DFT results

GeSi3 (P-4m2) was studied in DFT (r2SCAN), where its lowest optical phonon at the zone centre (negative if imaginary) equals 133.8 cm⁻¹.